Crystal  Space group  System  Functional  Remark  Result
ordered CdSe0.5Te0.5  #160  -  HSE06@PBE  -  calculated Eg (direct) 0.909 eV
CsSnIBr2  P4/mmm  +1% uniaxial strain along [110]  PBEsol  -  strain energy 0.246 meV per atom; uniaxial stress (+ tensile, − compressive) 0.206 GPa
Pb3ZrTi2O9  Cmmm  -  AM05  doubtful  reciprocal of the direction-averaged inverse hole effective mass 0.490 mₑ
ordered Mg0.5Zn0.5O  #160  -2.25% (10-10) biaxial strain  rigid-ion Morse (force field)  without LO-TO splitting  highest optical phonon frequency at Γ 663 cm⁻¹